Computed values

With rev-vdW-DF2, we obtain for the band of the C-H stretch of CH2 bonded to C and N (the lower in wavenumber of 2 such; one mode per cell) at the reacting site before the step O-H* + O-Hf(NEtMe)3* → (O)2Hf(NEtMe)2* + HNEtMe (earlier: Hf(NEtMe)4 binds at O-H and loses NEtMe as HNEtMe) on amorphous SiO2 surface carrying 4.1 × 10¹⁴ OH/cm² (cell area 1.5 nm²) (remark: one small patch, and a learned potential made the glass) a mean length of the stretching bonds of 1.112 Å.
Calculations on the band of the Ge-H stretch of GeH bonded to three Ge (one mode per cell) at the reacting site after the step O-H* + MoO2Cl2 → O-MoO2Cl* + HCl on fully passivated Ge(100)-2×1 with one OH on each dimer atom along one side of the row and one H on each along the other (cell area 1.3 nm²) with PBEsol (remark: the product may have lower forms) yield a mean length of the stretching bonds of 1.546 Å.
With rev-vdW-DF2, we obtain for the band of the Si-H stretch of SiH bonded to three Si (3 modes per cell) at the reacting site after the step SiHCl3(g) → SiHCl2* + Cl* (at two bonded surface atoms (bare Si and bare Si)) on otherwise H-passivated (110) surface of Si (cell area 1.3 nm²) (remark: the product may have lower forms) a mean length of the stretching bonds of 1.502 Å.
With r2SCAN+rVV10, we obtain for the band of the antisymmetric Si-N stretch of NH bonded to two Si (one mode per cell) at the reacting site after the step N-H* + SiMe3(NMe2) → N-SiMe2(NMe2)* + CH4 on β-Si3N4(0001) with surface densities of 6.0 nm⁻² for NH2 and 6.0 nm⁻² for NH (cell area 1.5 nm²) (remark: the product may have lower forms) a mean length of the stretching bonds of 1.718 Å, a Cartesian force constant between the bond's two atoms (along the bond) of 19.8 eV/Å² and a share of the named motion in the band of 66 %.
Calculations on the band of the symmetric Si-C stretch of CH3 bonded to Si (one mode per cell) at the reacting site after the step O-H* + SiMe3(NMe2) → O-SiMe3* + HNMe2 on hydroxyl-terminated α-Al2O3(0001) (15.3 μ-OH/nm²) (cell area 1.4 nm²) with rev-vdW-DF2 (remark: the product may have lower forms) yield a mean length of the stretching bonds of 1.894 Å.
With r2SCAN+rVV10, we obtain for the band of the Hf-F stretch of F bonded to three Hf (mixed with the skeletal bend at Hf bonded to five F and four O; skeletal bend at Hf bonded to four F and three O; 5 modes per cell) on fluorinated monoclinic HfO2(-111), with 18.3 F per nm² (cell area 1.3 nm²) a mean length of the stretching bonds of 2.205 Å and a Cartesian force constant between the bond's two atoms (along the bond) of 3.2 eV/Å².